Simulation summary

When SiHCl3 on Si-terminated tetragonal MoSi2(112) with 14.5 preadsorbed F atoms per nm² (in-plane cell area 1.24 nm²) is calculated with rev-vdW-DF2 (remark: the surface itself rearranges; the layer has a lower arrangement that the search missed; may include a further rebuilding of the surface), the net Bader charge of the adsorbate is 0.05 e, the ΔΦ (after minus before adsorption) is -0.46 eV and the largest harmonic frequency of the adsorbed species is 2238 1/cm.

When SiH3Cl adsorbed on Co/Si-terminated CoSi(100) precovered with 8.5 Cl per nm² (1.17 nm² cell) is calculated with rev-vdW-DF2 (remark: the surface itself rearranges; an adsorbed state may be short-lived), the net Bader charge of the adsorbate is 0.01 e, the ΔΦ (after minus before adsorption) is -0.03 eV and the largest harmonic frequency of the adsorbed species is 2204 1/cm.

When Si-terminated tetragonal WSi2(112) with 4.8 CH3 per nm² preadsorbed plus adsorbed atomic I (in-plane cell area 1.24 nm²) is calculated with rev-vdW-DF2 (remark: the surface itself rearranges), the net Bader charge of the adsorbate is -0.35 e, the ΔΦ (after minus before adsorption) is -0.10 eV and the largest harmonic frequency of the adsorbed species is 100 1/cm.

When InMe3 adsorbed on hydroxylated monoclinic ZrO2(-111), with 2.3 terminal OH, 2.3 bridging OH and 2.3 H2O per nm² (molecularly adsorbed at 0.75 per nm²) is calculated with r2SCAN+rVV10 (remark: a bond of the surface opens), the net Bader charge of the adsorbate is -0.01 e and the VL shift upon adsorption is 0.07 eV.

When CH3CH(CH3)NCHCNC(CH3)CH3 adsorbed on Co/Si-terminated CoSi2(110) is calculated with rev-vdW-DF2, the net Bader charge of the adsorbate is -1.69 e, the ΔΦ (after minus before adsorption) at one adsorbate per 1.62 nm² is -0.87 eV and the largest harmonic frequency of the adsorbed species is 3060 1/cm.

We ran rev-vdW-DF2 on SiHCl2/RhSi(011) (MnP-type, b < a < c setting, Si-terminated) with 10.1 F/nm² preadsorbed (in-plane cell area 1.58 nm²) (remark: the surface itself rearranges; the layer rearranges into a lower form than its reference; the layer has a lower arrangement that the search missed; may include a further rebuilding of the surface) and found that its net Bader charge of the adsorbate is 0.37 e, its ΔΦ (after minus before adsorption) is -0.29 eV and its largest harmonic frequency of the adsorbed species is 1671 1/cm.

We ran rev-vdW-DF2 on CH3CH(CH2)CH3 on Al-terminated theta-phase CuAl2(001) with a preadsorbed nitrogen density of 8.2 × 10¹⁴ atoms/cm² (in-plane cell area 1.46 nm²) (remark: the surface itself rearranges; the layer rearranges into a higher form than its reference, and a lower one may exist; the layer has a lower arrangement that the search missed; the search may have missed a lower arrangement of the layer; may include a further rebuilding of the surface) and found that its net Bader charge of the adsorbate is -0.75 e, its ΔΦ (after minus before adsorption) is -0.31 eV and its largest harmonic frequency of the adsorbed species is 3009 1/cm.

We ran r2SCAN+rVV10 on the CO2 + bare rutile SnO2(110) system (molecularly adsorbed at 0.78 per nm²) and found that its net Bader charge of the adsorbate is -0.17 e and its VL shift upon adsorption is 0.58 eV.

We ran rev-vdW-DF2 on Rh(CO) on Al/Rh-terminated RhAl(110) with 5.9 preadsorbed Al(CH3) per nm² (in-plane cell area 1.01 nm²) and found that its net Bader charge of the adsorbate is -2.36 e, its ΔΦ (after minus before adsorption) is 0.73 eV and its largest harmonic frequency of the adsorbed species is 1960 1/cm.

When CH3OH adsorbed on Mo(110) precovered with 1.7 C6H6 per nm² (1.75 nm² cell) is calculated with rev-vdW-DF2, the net Bader charge of the adsorbate is -0.08 e, the ΔΦ (after minus before adsorption) is -0.19 eV and the largest harmonic frequency of the adsorbed species is 3332 1/cm.

We ran rev-vdW-DF2 on C2 adsorbed on Rh(100) and found that its net Bader charge of the adsorbate is -0.69 e, its ΔΦ (after minus before adsorption) at one adsorbate per 1.16 nm² is 0.13 eV and its largest harmonic frequency of the adsorbed species is 1426 1/cm.

When EtOH adsorbed on fluorinated α-Al2O3(0001), with 5.1 terminal F and 5.1 bridging F per nm² (molecularly adsorbed at 0.73 per nm²) is calculated with r2SCAN+rVV10 (remark: a bond of the surface opens), the net Bader charge of the adsorbate is 0.02 e and the VL shift upon adsorption is -1.32 eV.